Task: estimate the r²SCAN+rVV10 result for the band of the antisymmetric Mo-Cl stretch of Cl bonded to Mo (one mode per cell) at the reacting site after the step O-MoCl4* + AlMe3 → O-MoMeCl3* + AlMe2Cl (earlier: MoCl5 binds at O-H and loses Cl as HCl) on α-cristobalite SiO2(101) surface with 4.9 single silanol groups per nm² (1.6 nm² supercell) (remark: the product may have lower forms).
Answer: bond length averaged over the stretching bonds 2.292 angstrom and Cartesian interatomic force constant along the bond 11.2 eV/Å²